Calculated properties

SrCaPtAl (R3m, no. 160) by PBEsol+SOC -> near-Fermi-level density of states (DOS, window half-width ≈ 0.2 eV) 0.790 states/eV per atom, ⟨vF⟩ 4.089 10⁵ m/s